{"compound": "oxidative addition reaction RhCl(CO) + SiH2Cl2 → Rh(SiH2Cl)Cl2(CO) in the gas phase", "method": "r²SCAN-D4//ωB97X-D3(BJ)", "remark": "the same calculation in ωB97M-V missed its lab check on activation energies", "activation enthalpy at 298 K (from separated reactants, triplet path) [kJ/mol]": 8.7}
{"compound": "alpha-MoSi2", "system": "Li at the Mo position (Li_Mo)", "method": "RPBE", "remark": "not checked against measurements", "relaxation volume [Å³]": 1.3, "slope of the formation energy with tensile biaxial strain in the (001) plane [meV/%]": -26, "slope of the formation energy with tensile strain under uniaxial stress along [100] [meV/%]": -10}
{"compound": "gas-phase ion-pair formation e⁻ + Zr(NCO)(OMe)3 → Zr(NCO)(OMe)2⁺ + OCH3⁻ + e⁻", "method": "r²SCAN-D4//ωB97X-D3(BJ)", "remark": "not checked against measurements", "thermochemical threshold energy at 0 K [eV]": 9.62}
{"compound": "bilayer HfSe2 (antiparallel, AbC AcB stacking)", "system": "under a vertical pressure of 2 GPa, sites lettered from the bottom, anions in capitals", "method": "HSE06 on r²SCAN+rVV10 geometries", "remark": "not checked against measurements", "mean electrostatic potential at the upper layer's atoms minus the lower's [mV]": 54.3}
{"compound": "diamond cubic Si", "space_group": "Fd-3m", "system": "Sb migration by the vacancy mechanism, path: the lowest for long-range travel, on Si's site, paired with a vacancy of Si, charge -1", "method": "HSE", "migration barrier [eV]": 1.20}
{"compound": "amorphous In-Ga-Zn-O (In:Ga:Zn = 5:1:3)", "system": "In atom (with a share of the trapped electrons; neighbours O at 2.15, 2.19, 2.23 and 2.34 Å; nearest metal Zn at 2.61 Å; 3.88 Å from the defect) at interstitial H (charge -1; as a hydroxyl; nearest metals Zn at 2.3 Å, Zn at 2.6 Å, Zn at 2.6 Å, In at 2.7 Å and Ga at 3.0 Å)", "method": "r²SCAN ΔSCF", "remark": "not checked against measurements; a learned potential made the glass; it may ionize in a larger cell; metals trap two of the electrons, and in HSE06 such forms are almost never as stable as charge +1; without the cell's charged background, about 0.2 eV higher per unit of positive charge", "core-level In 3d binding-energy shift (relative to its element's mean in the defect-free film) [eV]": -0.23}
{"compound": "amorphous In-Ga-Zn-O (In:Ga:Zn = 10:1:1)", "system": "O atom (bonded to 3 In and 1 Ga; 3.04 Å from the defect) at an O vacancy (charge 0; the missing O was bonded to 4 In; nearest metals In at 1.7 Å, In at 2.3 Å, In at 2.6 Å, In at 2.7 Å and Ga at 3.4 Å)", "method": "r²SCAN", "remark": "such values missed their lab check; a learned potential made the glass; it may ionize in a larger cell", "quadrupole coupling C_Q of ¹⁷O [MHz]": -2.89, "field-gradient asymmetry η": 0.81}
{"compound": "gas-phase reaction YCl2(NEt2) → YCl2 + NEt2", "method": "a collision-limit estimate on PBE0-D3(BJ)", "remark": "not checked against measurements", "log10 of an upper bound on the high-pressure rate constant in s⁻¹ (200 °C)": -20.2, "log10 of an upper bound on the high-pressure rate constant in s⁻¹ (300 °C)": -13.3, "log10 of an upper bound on the high-pressure rate constant in s⁻¹ (400 °C)": -8.5}
{"compound": "tetragonal rutile SnO2", "system": "Ru at the Sn position (Ru_Sn), in its lowest form at each charge", "method": "DD-r²SCAN", "remark": "not checked against measurements", "transition level above valence band (+1/0) [eV]": 1.93, "pressure coefficient of the transition level's height above the valence band (+1/0) [meV/GPa]": 6, "pressure coefficient of the transition level's depth below the conduction band (+1/0) [meV/GPa]": 48}
{"compound": "reaction cyclo[CCHCHCHCHCH]* → CHCHCHCHCHC* on Ru/Si-terminated CsCl-type RuSi(110)", "method": "harmonic transition-state theory on RPBE//rev-vdW-DF2", "log10 of the forward rate constant in s⁻¹ (200 °C)": -3.0, "log10 of the forward rate constant in s⁻¹ (300 °C)": -0.2, "log10 of the forward rate constant in s⁻¹ (400 °C)": 1.7, "log10 of the backward rate constant in s⁻¹ (300 °C)": 10.8}
{"compound": "ZrO2 with the monoclinic P21/c structure, Fe acceptors on 6.25% of the cation sublattice, O-site vacancies (1.56%) providing charge compensation", "system": "stress-free, one quasi-random Zr30Fe2O63 cell", "method": "GGA-PBEsol", "remark": "not checked against measurements", "shortest edge of the pseudocubic cell [Å]": 5.128, "middle edge of the pseudocubic cell [Å]": 5.185, "longest edge of the pseudocubic cell [Å]": 5.297}
{"compound": "gas-phase fragmentation of the RhOF2⁻ anion to RhOF⁻ and atomic fluorine", "method": "ωB97M-V//ωB97X-D3(BJ)", "remark": "not checked against measurements", "dissociation energy at 0 K [eV]": 3.75}
{"compound": "3C-SiC", "system": "Ca at the Si position (Ca_Si), charge +1, 3 unpaired electrons", "method": "r²SCAN + T-matrix", "remark": "not checked against measurements; the defect's scattering is probably a little low; a weak resonance can come from the cell's size; leaves out scattering by the defect's spin or reorientation", "resonant phonon-scattering frequency [THz]": 2.3}
{"compound": "TS of the ligand exchange RhCl(PF3)2(g) + Si2H6(g) → RhH(PF3)2(g) + SiH3SiH2Cl(g)", "system": "singlet path", "method": "ωB97X-D3(BJ)", "Si-Cl distance (forming bond) [Å]": 2.29, "Si-Cl Mayer bond order (forming bond)": 0.67}
{"compound": "C", "space_group": "Fd-3m", "system": "Li on C's site", "method": "r²SCAN with HSE06 band edges", "remark": "such peaks were too low in GaN", "emission peak if radiative (electron capture at charge 0) [eV]": 2.63}
{"compound": "amorphous SiO2 with 4.1 OH per nm²", "system": "reaction O-H* + MoCl5 → O-MoCl4* + HCl at a full inhibitor layer of trimethoxy(propyl)silane (bound by Si(nPr)(OMe)3 + H* → SiC5H13O2* + CH4O; 2.8 per nm²), 1.45 nm² cell", "method": "r²SCAN+rVV10", "remark": "not checked against measurements; one patch of a glass that a learned potential made; the slab has a lower form", "reaction energy (from the separated reactants to the separated products) [eV]": 1.54}
{"compound": "decomposition of surface-bound CHCHCC(C)O to surface-bound CCHCC(C)O and hydrogen adatom on Ir(211)", "method": "optB88-vdW//rev-vdW-DF2", "remark": "the same calculation in rev-vdW-DF2 missed its lab check", "activation barrier from the adsorbed reactant [eV]": 0.93}
{"compound": "α-Ga2O3", "space_group": "R-3c", "system": "Na on Ga's site", "method": "r²SCAN", "distance from the Na atom to its nearest neighbour, O (charge +2) [Å]": 2.04, "displacement of the Na atom from the lattice site (charge +2) [Å]": 0.23, "distance from the Na atom to its nearest neighbour, O (charge -1) [Å]": 2.09, "displacement of the Na atom from the lattice site (charge -1) [Å]": 0.10, "distance from the Na atom to its nearest neighbour, O (charge -2) [Å]": 2.09, "displacement of the Na atom from the lattice site (charge -2) [Å]": 0.07}
{"compound": "heavily doped InGaZnO4 (R3m) in which 3.1×10²¹ thallium atoms per cm³ replace 25% of the indium atoms", "system": "crystal with Ga and Zn in separate layers, periodic array of neutral dopants, at the undoped r2SCAN lattice, no spin-orbit coupling", "method": "TASK on r²SCAN geometries", "remark": "the same calculation in HSE06 missed its lab check", "theoretical change in the band gap on doping (between the host-like band edges) [eV]": -0.427}
{"compound": "amorphous In-Zn oxide (In:Zn = 5:1)", "system": "O atom (bonded to 3 In; 3.11 Å from the defect) at an O vacancy holding two H (charge 0; as two H on metals; the missing O was bonded to 4 In and 1 Zn; nearest metals Zn at 1.7 Å, In at 2.4 Å, In at 2.6 Å, In at 2.7 Å and In at 2.7 Å)", "method": "r²SCAN", "remark": "not checked against measurements; a learned potential made the glass; with the core hole its sign may differ", "initial-state O 1s binding-energy shift (relative to its element's mean in the defect-free film) [eV]": -0.07, "initial-state O 1s binding-energy shift (relative to the same atom without the defect) [eV]": 0.00}
{"compound": "P substituting for Se in free-standing monolayer 2H-WSe2", "method": "HSE", "remark": "such values missed their lab check", "transition level above valence band (0/-1) [eV]": 0.57, "transition level below conduction band (0/-1) [eV]": 1.50, "transition level relative to the vacuum level (0/-1) [eV]": -4.90}
{"compound": "Mo (110), bare", "system": "reaction MoO2(acac)2 → C10H13MoO6* + H* (by C-H scission; MoO2(acac)2 = bis(acetylacetonato)dioxomolybdenum) at a full inhibitor layer of aniline (bound by aniline → C6H6N* + ½ H2; 2.6 per nm²), 1.54 nm² cell", "method": "r²SCAN+rVV10", "Bader charge of the reacting Mo atom at the transition state [e]": 0.10, "Bader charge of the reacting C atom at the transition state [e]": -0.11, "Bader charge of the reacting H atom at the transition state [e]": -0.16}
{"compound": "31° asymmetrical (-1 1 -5)//(2 -1 4) grain boundary in TiSi2 (C54)", "system": "with a the shortest axis and c the longest", "method": "r²SCAN + Landauer transport", "remark": "this method missed its lab check on pure metals' clean boundaries", "specific resistance [fΩ m²]": 2.08, "mean electron reflection probability (incident from the (-1 1 -5) grain) [%]": 53.6, "mean electron reflection probability (incident from the (2 -1 4) grain) [%]": 56.4, "Landauer conductance per area [×10¹⁵ S/m²]": 0.2646}
{"compound": "otherwise clean Si(001)-(2×1) surface", "system": "reaction SiH2Cl* → SiH2* + Cl* (decomposition of an adsorbed fragment; the group's Cl moves to a surface Si atom that is three or more bonds from its site, and its Si atom bonds to a surface Si atom that is two bonds from its site) at the two atoms of one dimer (Ge-SiH2Cl and Ge-Cl), 2.36 nm² cell", "method": "r²SCAN+rVV10", "Cl-Si distance at the transition state (a bond that the reaction forms) [Å]": 2.30, "Si-Si distance at the transition state (a bond that the reaction forms) [Å]": 3.07, "Si-Cl distance at the transition state (a bond that the reaction breaks) [Å]": 2.49, "lower bound on the transition state's imaginary frequency [cm-1]": 177}
{"compound": "gas-phase reaction HfCpCl3 + Si(NH2)4 → Hf(NHSi(NH2)3)CpCl2 + HCl", "system": "second reactant: a molecular model of an amino group; surface modeled: silicon nitride", "method": "ωB97M-V//ωB97X-D3(BJ)", "remark": "not checked against measurements; the saddle lies below the separated products; another of the model's groups binds in the highest saddle, which may lie too low", "activation enthalpy at 298 K (from separated reactants, singlet path) [kJ/mol]": -3.6}
{"compound": "initially bare amorphous Al2O3, after replacing 5.4 O per nm² by 2 Cl each", "system": "1.11 nm² cell", "method": "RPBE//r²SCAN+rVV10", "remark": "a rebuilt layer, which a real surface needn't reach; one patch of a glass that a learned potential made", "shift of the vacuum level from the unmodified surface (against the potential deep in the slab) [eV]": 1.26}
{"compound": "gas-phase reaction AlH2I → AlHI + H", "method": "a collision-limit estimate on r²SCAN-D4//PBE0-D3(BJ) with Lindemann falloff", "remark": "not checked against measurements", "log10 of an upper bound on the rate constant in s⁻¹ (300 °C, in 100 Pa of N2)": -17.5}
{"compound": "Pca2₁ HfO2 with Lu on 12.5% and Nb on 12.5% of the cation sites", "system": "stress-free, one quasi-random Hf24Lu4Nb4O64 cell, uniform polarization reversal with the polar and spacer layers swapping roles", "method": "LDA", "remark": "not checked against measurements", "energy of the reversed state relative to the start, with the dopants left in place [meV per formula unit]": -3.1, "spontaneous polarization (half the charge switched along c) [μC/cm²]": 57.1}
{"compound": "amorphous InGaZnO4 of low density (5.53 g/cm³)", "system": "Ga atom (bonded to 5 O at 1.89 to 1.95 Å), defect-free, quenched sample 7", "method": "HSE06 on r²SCAN geometries", "remark": "such values missed their lab check; a learned potential made the glass", "quadrupole coupling C_Q of ⁷¹Ga [MHz]": 7.9}
{"compound": "single tungsten adatom on the (0001) surface of ruthenium with quarter-monolayer sulfur coverage", "method": "transition-state theory on RPBE", "remark": "not checked against measurements; the added element's arrangement is assumed; the prefactor is assumed, and may be tenfold off", "rate per path of hopping in the easiest direction (25 °C) [s⁻¹]": 0.0016, "rate per path of hopping in the easiest direction (100 °C) [s⁻¹]": 2.7, "rate per path of hopping in the easiest direction (250 °C) [s⁻¹]": 14000, "rate per path of hopping in the easiest direction (400 °C) [s⁻¹]": 1.8e+06}
{"compound": "gaseous ZnEt(NHtBu)", "system": "name: (tert-butylamido)(ethyl)zinc", "method": "ωB97M-V without VV10//ωB97X-D3(BJ)", "remark": "not checked against measurements", "mean static electronic polarizability [Å³]": 16.5}
{"compound": "reactant complex of the gas-phase ligand exchange Al(CH3CH(CH3)O)(CH3)2 + Zn(C2H5)2 → Al(C2H5)(CH3)2 + Zn(CH3CH(CH3)O)(C2H5)", "system": "singlet", "method": "ωB97M-V//ωB97X-D3(BJ)", "remark": "not checked against measurements", "enthalpy at 298 K relative to the separated reactants [kJ/mol]": -54.5}